First-principles data

| Compound | System | Theory | Remark | Result |
|---|---|---|---|---|
| aqueous cleavage of the Si-O bond of Si(OH)3-OSiH3 (a cluster model of SiO2) by water (helped by acetic acid) | 3 further explicit waters, etchant at 1 mol/L, associative path | ωB97M-V/C-PCM//B3LYP-D4 | this method missed its lab check | Gibbs energy of the reactant complex relative to the separated reactants (25 °C) 9.4 kJ/mol; Gibbs energy of the first transition state relative to the separated reactants (Si-O forms, 25 °C) 62.6 kJ/mol; Gibbs energy of the first intermediate relative to the separated reactants (adduct, 25 °C) 60.4 kJ/mol; Gibbs energy of the second transition state relative to the separated reactants (H transfer, 25 °C) 88.2 kJ/mol; Gibbs energy of the second intermediate relative to the separated reactants (adduct, 25 °C) 85.6 kJ/mol; Gibbs energy of the third intermediate relative to the separated reactants (adduct, 25 °C) 72.0 kJ/mol |
| NH3-facilitated reaction of water with Si(SiH3)2(OH)-SiH3 (a silicon cluster model) that breaks the Si–Si bond in aqueous solution | 3 further explicit waters, etchant at 1 mol/L, associative path | ωB97M-V/C-PCM//B3LYP-D4 | this method missed its lab check | Gibbs energy of the reactant complex relative to the separated reactants (25 °C) 22.0 kJ/mol; Gibbs energy of the first transition state relative to the separated reactants (Si-O forms and H transfer, 25 °C) 67.4 kJ/mol; Gibbs energy of the first intermediate relative to the separated reactants (adduct, 25 °C) 53.1 kJ/mol; Gibbs energy of the second intermediate relative to the separated reactants (with the bond broken and a new group on the center, 25 °C) 41.3 kJ/mol; Gibbs energy of the third transition state relative to the separated reactants (H transfer, 25 °C) 44.0 kJ/mol; Gibbs energy of the product complex relative to the separated reactants (25 °C) -61.0 kJ/mol |
| breaking of the Si-O bond in a cluster model of SiO2, Si(OSiH3)2(OCH3)-OSiH3, on reaction with F⁻ in the aqueous phase | 3 further explicit waters, etchant at 1 mol/L, associative path | LC-ωPBE-D3(BJ)/SMD//B3LYP-D4 | this method missed its lab check | Gibbs energy of the reactant complex relative to the separated reactants (25 °C) 42.7 kJ/mol; Gibbs energy of the intermediate relative to the separated reactants (adduct, 25 °C) 32.4 kJ/mol; Gibbs energy of the second transition state relative to the separated reactants (Si-O breaks, 25 °C) 91.6 kJ/mol; Gibbs energy of the product complex relative to the separated reactants (25 °C) 37.1 kJ/mol |
| breaking of the Si-O bond in a cluster model of SiO2, Si(OH)F2-OSiH3, on reaction with F⁻ in the aqueous phase | 1 further explicit water, etchant at 1 mol/L, associative path | ωB97M-V/SMD//B3LYP-D4 | this method missed its lab check; with so few waters the separated reactants lie too high, so the etchant seems too reactive | Gibbs energy of the reactant complex relative to the separated reactants (25 °C) -22.4 kJ/mol; Gibbs energy of the first transition state relative to the separated reactants (Si-F forms, 25 °C) -10.1 kJ/mol; Gibbs energy of the intermediate relative to the separated reactants (adduct, 25 °C) -56.4 kJ/mol; Gibbs energy of the second transition state relative to the separated reactants (Si-O breaks and H transfer, 25 °C) 24.3 kJ/mol; Gibbs energy of the product complex relative to the separated reactants (25 °C) -47.2 kJ/mol |
| aqueous-phase reaction of HF, aided by H3O⁺, with the silicon nitride model compound Si(NHSiH3)2(NH2)-NHSiH3 to break the Si–N bond | 3 further explicit waters, etchant at 1 mol/L, its parts already together, associative path | r²SCAN-D4/SMD//B3LYP-D4 | this method missed its lab check | Gibbs energy of the reactant complex relative to the separated reactants (25 °C) -24.5 kJ/mol; Gibbs energy of the first transition state relative to the separated reactants (Si-F forms and 3 H transfers, 25 °C) -5.1 kJ/mol; Gibbs energy of the first intermediate relative to the separated reactants (adduct, 25 °C) -55.9 kJ/mol; Gibbs energy of the second intermediate relative to the separated reactants (adduct, 25 °C) -72.5 kJ/mol; Gibbs energy of the third transition state relative to the separated reactants (Si-N breaks, 25 °C) -39.5 kJ/mol; Gibbs energy of the product complex relative to the separated reactants (25 °C) -104.7 kJ/mol |
| HF2⁻-mediated Si–N bond breaking in the Si(NH2)2(OH)-NHSiH3 cluster model of silicon nitride in water | 3 further explicit waters, etchant at 1 mol/L, associative path | ωB97M-V/SMD//B3LYP-D4 | this method missed its lab check | Gibbs energy of the reactant complex relative to the separated reactants (25 °C) 16.3 kJ/mol; Gibbs energy of the first transition state relative to the separated reactants (Si-F forms, 25 °C) 38.9 kJ/mol; Gibbs energy of the first intermediate relative to the separated reactants (adduct, 25 °C) -33.8 kJ/mol; Gibbs energy of the second intermediate relative to the separated reactants (adduct, 25 °C) 48.1 kJ/mol; Gibbs energy of the third intermediate relative to the separated reactants (adduct, 25 °C) 8.7 kJ/mol; Gibbs energy of the product complex relative to the separated reactants (25 °C) -47.2 kJ/mol |
| SiHF2-H + HO2⁻ reaction (Si–H oxidation in water) | 3 further explicit waters, etchant at 1 mol/L, multistep oxidation | LC-ωPBE-D3(BJ)/SMD//B3LYP-D4 | this method missed its lab check | Gibbs energy of the reactant complex relative to the separated reactants (25 °C) 21.9 kJ/mol; Gibbs energy of the first intermediate relative to the separated reactants (adduct, 25 °C) -54.5 kJ/mol; Gibbs energy of the second intermediate relative to the separated reactants (adduct, 25 °C) 9.5 kJ/mol; Gibbs energy of the third transition state relative to the separated reactants (Si-O forms and Si-O breaks, 25 °C) 27.7 kJ/mol; Gibbs energy of the third intermediate relative to the separated reactants (adduct, 25 °C) 4.8 kJ/mol; Gibbs energy of the fourth transition state relative to the separated reactants (4 H transfers, 25 °C) 16.6 kJ/mol |
| GeCl3–OGeH3 + H3O⁺(aq) (Ge–O acid hydrolysis, GeO2 cluster model) | 3 further explicit waters, etchant at 1 mol/L, associative path | LC-ωPBE-D3(BJ)/SMD//B3LYP-D4 | this method missed its lab check | Gibbs energy of the reactant complex relative to the separated reactants (25 °C) 38.7 kJ/mol; Gibbs energy of the first transition state relative to the separated reactants (Ge-O forms, 25 °C) 64.9 kJ/mol; Gibbs energy of the first intermediate relative to the separated reactants (adduct, 25 °C) 66.5 kJ/mol; Gibbs energy of the second intermediate relative to the separated reactants (adduct, 25 °C) 71.3 kJ/mol; Gibbs energy of the third intermediate relative to the separated reactants (adduct, 25 °C) 54.3 kJ/mol; Gibbs energy of the fourth transition state relative to the separated reactants (Ge-O breaks, 25 °C) 69.3 kJ/mol |
| aqueous-phase reaction of HF with SiH2(OH)-SiH3 (Si cluster model) that breaks the Si-Si bond | 3 further explicit waters, etchant at 1 mol/L, associative path | LC-ωPBE-D3(BJ)/SMD//B3LYP-D4 | this method missed its lab check | Gibbs energy of the reactant complex relative to the separated reactants (25 °C) 20.5 kJ/mol; Gibbs energy of the first intermediate relative to the separated reactants (adduct, 25 °C) 56.4 kJ/mol; Gibbs energy of the second transition state relative to the separated reactants (Si-Si breaks, 25 °C) 99.1 kJ/mol; Gibbs energy of the second intermediate relative to the separated reactants (with the bond broken and a new group on the center, 25 °C) 91.2 kJ/mol; Gibbs energy of the product complex relative to the separated reactants (25 °C) -90.6 kJ/mol |
| the aqueous oxidation of the Ge-Ge bond of Ge(SiH3)2(OH)-GeH3 (a cluster model of SiGe) by peracetic acid | 3 further explicit waters, etchant at 1 mol/L, one-step oxidation | PBE0-D3(BJ)/SMD//B3LYP-D4 | this method missed its lab check | Gibbs energy of the reactant complex relative to the separated reactants (25 °C) 14.1 kJ/mol; Gibbs energy of the transition state relative to the separated reactants (3 Ge-O bonds form, Ge-Ge breaks and O-O breaks, 25 °C) 115.5 kJ/mol; Gibbs energy of the product complex relative to the separated reactants (25 °C) -332.8 kJ/mol |
| hydrolytic cleavage of the silicon–carbon bond in Si(OH)3-CH2SiH3 (a molecular model for SiC or SiCO) by liquid water | no further explicit waters, etchant at 1 mol/L, direct path with no adduct | ωB97M-V/SMD//B3LYP-D4 | this method missed its lab check | Gibbs energy of the reactant complex relative to the separated reactants (25 °C) 8.7 kJ/mol; Gibbs energy of the transition state relative to the separated reactants (Si-O forms, Si-C breaks and H transfer, 25 °C) 205.9 kJ/mol; Gibbs energy of the product complex relative to the separated reactants (25 °C) -66.8 kJ/mol |
| H3PO4-facilitated reaction of water with Si(SiH3)2(OH)-SiH3 (a silicon cluster model) that breaks the Si–Si bond in aqueous solution | 3 further explicit waters, etchant at 1 mol/L, direct path with no adduct | PBE0-D3(BJ)/SMD//B3LYP-D4 | this method missed its lab check; a structure keeps a stray imaginary mode | Gibbs energy of the reactant complex relative to the separated reactants (25 °C) 7.1 kJ/mol |
| aqueous-phase reaction of H3PO4 with the borosilicate glass cluster model Si(OH)3-OB(OH)3⁻ that breaks the Si–O bond | 3 further explicit waters, etchant at 1 mol/L, associative path | LC-ωPBE-D3(BJ)/SMD//B3LYP-D4 | this method missed its lab check | Gibbs energy of the reactant complex relative to the separated reactants (25 °C) -10.1 kJ/mol; Gibbs energy of the first transition state relative to the separated reactants (Si-O forms, 25 °C) 43.2 kJ/mol; Gibbs energy of the first intermediate relative to the separated reactants (adduct, 25 °C) 36.2 kJ/mol; Gibbs energy of the second transition state relative to the separated reactants (H transfer, 25 °C) 45.3 kJ/mol; Gibbs energy of the second intermediate relative to the separated reactants (adduct, 25 °C) 19.1 kJ/mol; Gibbs energy of the third transition state relative to the separated reactants (Si-O breaks and H transfer, 25 °C) 29.5 kJ/mol |
| aqueous oxidation of the Si-Si bond of Si(OH)3-SiH2BH3⁻ (a cluster model of boron-doped silicon) by peracetic acid | 3 further explicit waters, etchant at 1 mol/L, one-step oxidation | ωB97M-V/SMD//B3LYP-D4 | this method missed its lab check | Gibbs energy of the reactant complex relative to the separated reactants (25 °C) 14.2 kJ/mol; Gibbs energy of the transition state relative to the separated reactants (2 Si-O bonds form, Si-Si breaks, O-O breaks and 2 H transfers, 25 °C) 97.0 kJ/mol; Gibbs energy of the product complex relative to the separated reactants (25 °C) -543.1 kJ/mol |
| the aqueous cleavage of the Si-C bond of Si(OH)3-CH2SiH3 (a cluster model of SiC or SiCO) by HF2⁻ | no further explicit waters, etchant at 1 mol/L, associative path | r²SCAN-D4/SMD//B3LYP-D4 | this method missed its lab check; with so few waters the separated reactants lie too high, so the etchant seems too reactive | Gibbs energy of the reactant complex relative to the separated reactants (25 °C) -10.5 kJ/mol; Gibbs energy of the first transition state relative to the separated reactants (Si-F forms, 25 °C) 36.9 kJ/mol; Gibbs energy of the intermediate relative to the separated reactants (adduct, 25 °C) 18.3 kJ/mol; Gibbs energy of the second transition state relative to the separated reactants (Si-C breaks and H transfer, 25 °C) 106.8 kJ/mol; Gibbs energy of the product complex relative to the separated reactants (25 °C) -108.6 kJ/mol |
| the aqueous oxidation of the Si-Si bond of Si(SiH3)F2-SiH3 (a cluster model of silicon) by H2O2 | 3 further explicit waters, etchant at 1 mol/L, multistep oxidation | DLPNO-CCSD(T)/CBS//B3LYP-D4 plus ωB97M-V/SMD solvation | this method missed its lab check | Gibbs energy of the reactant complex relative to the separated reactants (25 °C) 29.3 kJ/mol; Gibbs energy of the first transition state relative to the separated reactants (Si-O forms and H transfer, 25 °C) 52.6 kJ/mol; Gibbs energy of the intermediate relative to the separated reactants (adduct, 25 °C) 50.4 kJ/mol; Gibbs energy of the second transition state relative to the separated reactants (Si-O forms, Si-Si breaks, O-O breaks and H transfer, 25 °C) 70.3 kJ/mol; Gibbs energy of the product complex relative to the separated reactants (25 °C) -531.7 kJ/mol |
| the aqueous cleavage of the Si-N bond of SiF-NH at a corner of the cage Si4(NH)6, whose other corners bear H (a cluster model of silicon nitride) by OH⁻ | 3 further explicit waters, etchant at 1 mol/L, associative path | ωB97M-V/C-PCM//B3LYP-D4 | this method missed its lab check | Gibbs energy of the reactant complex relative to the separated reactants (25 °C) 34.3 kJ/mol; Gibbs energy of the first transition state relative to the separated reactants (Si-O forms, 25 °C) 51.3 kJ/mol; Gibbs energy of the first intermediate relative to the separated reactants (adduct, 25 °C) -9.8 kJ/mol; Gibbs energy of the second transition state relative to the separated reactants (H transfer, 25 °C) 3.5 kJ/mol; Gibbs energy of the second intermediate relative to the separated reactants (adduct, 25 °C) -5.8 kJ/mol; Gibbs energy of the third transition state relative to the separated reactants (Si-N breaks, 25 °C) -1.8 kJ/mol |
| breaking of the Hf-O bond in a cluster model of HfO2, Hf(OH)3-OHf(OH)3, on reaction with F⁻ in the aqueous phase | 1 further explicit water, etchant at 1 mol/L, a path on which the metal first binds the new group | ωB97M-V/C-PCM//B3LYP-D4 | this method missed its lab check; includes the metal's uptake of water; the metal may hold too few waters; with so few waters the separated reactants lie too high, so the etchant seems too reactive; forms with a further bridge, which can be much lower, were left out | Gibbs energy of the reactant complex relative to the separated reactants (25 °C) -55.5 kJ/mol; Gibbs energy of the first transition state relative to the separated reactants (Hf-F forms, 25 °C) -65.1 kJ/mol; Gibbs energy of the first intermediate relative to the separated reactants (with the bond whole and a new group other than water on the metal, 25 °C) -148.8 kJ/mol; Gibbs energy of the second transition state relative to the separated reactants (H transfer, 25 °C) -87.1 kJ/mol; Gibbs energy of the second intermediate relative to the separated reactants (with the bond whole and a new group other than water on the metal, 25 °C) -141.6 kJ/mol; Gibbs energy of the third transition state relative to the separated reactants (Hf-O breaks, 25 °C) -71.4 kJ/mol |
| Ge-H cleavage reaction between the OH⁻ anion and SiGe in aqueous media (cluster model: Ge(SiH3)2(OH)-H) | 3 further explicit waters, etchant at 1 mol/L, associative path | LC-ωPBE-D3(BJ)/SMD//B3LYP-D4 | this method missed its lab check | Gibbs energy of the reactant complex relative to the separated reactants (25 °C) 12.4 kJ/mol; Gibbs energy of the first transition state relative to the separated reactants (Ge-O forms and H transfer, 25 °C) 37.7 kJ/mol; Gibbs energy of the first intermediate relative to the separated reactants (adduct, 25 °C) 38.2 kJ/mol; Gibbs energy of the second intermediate relative to the separated reactants (with the bond broken and a new group on the center, 25 °C) 98.2 kJ/mol; Gibbs energy of the third transition state relative to the separated reactants (H transfer, 25 °C) 99.1 kJ/mol; Gibbs energy of the product complex relative to the separated reactants (25 °C) 10.8 kJ/mol |
| aqueous cleavage of the Si-O bond of SiF2-O in the ring SiF2O(SiH2O)2 (a cluster model of strained SiO2) by HF with H3O⁺ | 3 further explicit waters, etchant at 1 mol/L, its parts already together, associative path | ωB97M-V/SMD//B3LYP-D4 | this method missed its lab check | Gibbs energy of the reactant complex relative to the separated reactants (25 °C) 24.0 kJ/mol; Gibbs energy of the first transition state relative to the separated reactants (Si-F forms and H transfer, 25 °C) 58.4 kJ/mol; Gibbs energy of the first intermediate relative to the separated reactants (adduct, 25 °C) 49.0 kJ/mol; Gibbs energy of the second intermediate relative to the separated reactants (adduct, 25 °C) 33.5 kJ/mol; Gibbs energy of the product complex relative to the separated reactants (25 °C) 11.1 kJ/mol |
| the aqueous cleavage of the Si-C bond of Si(OH)3-CH3 (a cluster model of a low-k organosilicate) by acid hydrolysis with H3O⁺ | 3 further explicit waters, etchant at 1 mol/L, dissociative path | ωB97M-V/C-PCM//B3LYP-D4 | this method missed its lab check; probably too high, as the hydronium must stay beside the bond | Gibbs energy of the reactant complex relative to the separated reactants (25 °C) 20.9 kJ/mol; Gibbs energy of the first transition state relative to the separated reactants (Si-C breaks and H transfer, 25 °C) 173.4 kJ/mol; Gibbs energy of the intermediate relative to the separated reactants (with the bond broken and nothing in its place, 25 °C) 125.0 kJ/mol; Gibbs energy of the product complex relative to the separated reactants (25 °C) -42.7 kJ/mol |
| the aqueous cleavage of the Si-N bond of SiF3-NHSiH3 (a cluster model of silicon nitride) by water | 3 further explicit waters, in pure water, associative path | DLPNO-CCSD(T)/CBS//B3LYP-D4 plus ωB97M-V/SMD solvation | this method missed its lab check | Gibbs energy of the reactant complex relative to the separated reactants (25 °C) 21.0 kJ/mol; Gibbs energy of the first transition state relative to the separated reactants (Si-O forms, 25 °C) 30.8 kJ/mol; Gibbs energy of the first intermediate relative to the separated reactants (adduct, 25 °C) 12.3 kJ/mol; Gibbs energy of the second intermediate relative to the separated reactants (adduct, 25 °C) 24.6 kJ/mol; Gibbs energy of the third transition state relative to the separated reactants (H transfer, 25 °C) 26.1 kJ/mol; Gibbs energy of the third intermediate relative to the separated reactants (adduct, 25 °C) -12.9 kJ/mol |
| aqueous cleavage of the Si-H bond of SiH-H on an edge of a ten-atom cage cut from silicon and capped with H, as on a (100) face (a cluster model of silicon) by F⁻ | 3 further explicit waters, etchant at 1 mol/L, associative path | ωB97M-V/SMD//B3LYP-D4 | this method missed its lab check | Gibbs energy of the reactant complex relative to the separated reactants (25 °C) 31.0 kJ/mol; Gibbs energy of the first transition state relative to the separated reactants (Si-F forms, 25 °C) 56.5 kJ/mol; Gibbs energy of the intermediate relative to the separated reactants (adduct, 25 °C) 46.3 kJ/mol; Gibbs energy of the second transition state relative to the separated reactants (Si-H breaks and H transfer, 25 °C) 118.3 kJ/mol; Gibbs energy of the product complex relative to the separated reactants (25 °C) -14.9 kJ/mol |
| wet-etch step in which aqueous OH⁻ breaks the Si-O bond of the SiO2 cluster model Si(OSiH3)2(OCH3)-OSiH3 | 3 further explicit waters, etchant at 1 mol/L, associative path | LC-ωPBE-D3(BJ)/SMD//B3LYP-D4 | this method missed its lab check | Gibbs energy of the reactant complex relative to the separated reactants (25 °C) 41.2 kJ/mol; Gibbs energy of the first transition state relative to the separated reactants (Si-O forms, 25 °C) 62.5 kJ/mol; Gibbs energy of the intermediate relative to the separated reactants (adduct, 25 °C) 8.1 kJ/mol; Gibbs energy of the second transition state relative to the separated reactants (Si-O breaks, 25 °C) 36.5 kJ/mol; Gibbs energy of the product complex relative to the separated reactants (25 °C) -6.6 kJ/mol |
| aqueous cleavage of the Si-H bond of Si(OSiH3)3-H (a cluster model of silicon's native oxide) by HF with HCl | 3 further explicit waters, etchant at 1 mol/L, its parts already together, associative path | LC-ωPBE-D3(BJ)/SMD//B3LYP-D4 | this method missed its lab check | Gibbs energy of the reactant complex relative to the separated reactants (25 °C) 38.6 kJ/mol; Gibbs energy of the first transition state relative to the separated reactants (Si-F forms and 3 H transfers, 25 °C) 76.8 kJ/mol; Gibbs energy of the intermediate relative to the separated reactants (adduct, 25 °C) 50.0 kJ/mol; Gibbs energy of the second transition state relative to the separated reactants (Si-H breaks and H transfer, 25 °C) 89.8 kJ/mol; Gibbs energy of the product complex relative to the separated reactants (25 °C) -68.4 kJ/mol |
| water-induced Si–Si bond scission in the Si(SiH3)F2-SiH3 cluster model of silicon in aqueous solution | 3 further explicit waters, in pure water, associative path | r²SCAN-D4/SMD//B3LYP-D4 | this method missed its lab check | Gibbs energy of the reactant complex relative to the separated reactants (25 °C) 18.3 kJ/mol; Gibbs energy of the first transition state relative to the separated reactants (Si-O forms and 2 H transfers, 25 °C) 37.5 kJ/mol; Gibbs energy of the first intermediate relative to the separated reactants (adduct, 25 °C) 22.9 kJ/mol; Gibbs energy of the second transition state relative to the separated reactants (Si-Si breaks, 25 °C) 71.2 kJ/mol; Gibbs energy of the second intermediate relative to the separated reactants (with the bond broken and a new group on the center, 25 °C) 54.0 kJ/mol; Gibbs energy of the product complex relative to the separated reactants (25 °C) -99.6 kJ/mol |
| Ge–Si bond oxidation in GeH(OH)2-SiH3 (SiGe model cluster) by aqueous HO2⁻ | 3 further explicit waters, etchant at 1 mol/L, multistep oxidation | LC-ωPBE-D3(BJ)/SMD//B3LYP-D4 | this method missed its lab check | Gibbs energy of the reactant complex relative to the separated reactants (25 °C) 14.6 kJ/mol; Gibbs energy of the first transition state relative to the separated reactants (Si-O forms, 25 °C) 27.0 kJ/mol; Gibbs energy of the intermediate relative to the separated reactants (with the bond whole, 25 °C) 14.4 kJ/mol; Gibbs energy of the second transition state relative to the separated reactants (Ge-O forms, Ge-Si breaks and O-O breaks, 25 °C) 65.6 kJ/mol; Gibbs energy of the product complex relative to the separated reactants (25 °C) -455.9 kJ/mol |
| aqueous cleavage of the Si-C bond of Si(OH)3-CH2OH (a cluster model of a low-k film, as made or after a plasma) by OH⁻ | 3 further explicit waters, etchant at 1 mol/L, associative path | r²SCAN-D4/SMD//B3LYP-D4 | this method missed its lab check | Gibbs energy of the reactant complex relative to the separated reactants (25 °C) -16.4 kJ/mol; Gibbs energy of the first transition state relative to the separated reactants (Si-O forms, 25 °C) 32.1 kJ/mol; Gibbs energy of the intermediate relative to the separated reactants (adduct, 25 °C) 6.4 kJ/mol; Gibbs energy of the second transition state relative to the separated reactants (Si-C breaks and H transfer, 25 °C) 100.6 kJ/mol; Gibbs energy of the product complex relative to the separated reactants (25 °C) -132.9 kJ/mol |
| oxidation of the Si-Si bond in the silicon cluster model SiH2(OH)-SiH3 by H2O2 in aqueous solution | 3 further explicit waters, etchant at 1 mol/L, multistep oxidation | ωB97M-V/SMD//B3LYP-D4 | this method missed its lab check | Gibbs energy of the reactant complex relative to the separated reactants (25 °C) 23.0 kJ/mol; Gibbs energy of the first transition state relative to the separated reactants (Si-O forms and 2 H transfers, 25 °C) 76.6 kJ/mol; Gibbs energy of the first intermediate relative to the separated reactants (adduct, 25 °C) 73.8 kJ/mol; Gibbs energy of the second transition state relative to the separated reactants (2 H transfers, 25 °C) 75.7 kJ/mol; Gibbs energy of the second intermediate relative to the separated reactants (adduct, 25 °C) 35.8 kJ/mol; Gibbs energy of the third transition state relative to the separated reactants (Si-O forms, Si-Si breaks, O-O breaks and H transfer, 25 °C) 90.0 kJ/mol |
| the aqueous cleavage of the Si-O bond of SiH-O at a corner of the cage Si4O6, whose other corners bear H (a cluster model of hydrogen silsesquioxane) by HF with H3O⁺ | 3 further explicit waters, etchant at 1 mol/L, its parts already together, associative path | ωB97M-V/SMD//B3LYP-D4 | this method missed its lab check | Gibbs energy of the reactant complex relative to the separated reactants (25 °C) 37.0 kJ/mol; Gibbs energy of the first transition state relative to the separated reactants (Si-F forms and H transfer, 25 °C) 45.3 kJ/mol; Gibbs energy of the intermediate relative to the separated reactants (adduct, 25 °C) 40.4 kJ/mol; Gibbs energy of the product complex relative to the separated reactants (25 °C) -53.0 kJ/mol |
| wet-etch step in which aqueous HF2⁻ breaks the Ge-Si bond of the SiGe cluster model GeH(SiH3)(OH)-SiH3 | 3 further explicit waters, etchant at 1 mol/L, direct path with no adduct | ωB97M-V/SMD//B3LYP-D4 | this method missed its lab check | Gibbs energy of the reactant complex relative to the separated reactants (25 °C) 18.8 kJ/mol; Gibbs energy of the transition state relative to the separated reactants (Ge-F forms, Ge-Si breaks and H transfer, 25 °C) 139.2 kJ/mol; Gibbs energy of the product complex relative to the separated reactants (25 °C) -15.8 kJ/mol |
| wet-etch step in which aqueous OH⁻ breaks the Al-Sb bond of the AlSb cluster model Al(OH)2(H2O)-SbH2 | 3 further explicit waters, etchant at 1 mol/L, hydrolysis | ωB97M-V/C-PCM//B3LYP-D4 | this method missed its lab check; includes the metal's uptake of water; the metal may hold too few waters | Gibbs energy of the reactant complex relative to the separated reactants (25 °C) -88.3 kJ/mol; Gibbs energy of the first transition state relative to the separated reactants (Al-Sb breaks, 25 °C) -84.2 kJ/mol; Gibbs energy of the intermediate relative to the separated reactants (with the bond broken and no new group other than water on the metal, 25 °C) -96.8 kJ/mol; Gibbs energy of the second transition state relative to the separated reactants (H transfer, 25 °C) -85.0 kJ/mol; Gibbs energy of the product complex relative to the separated reactants (25 °C) -147.7 kJ/mol |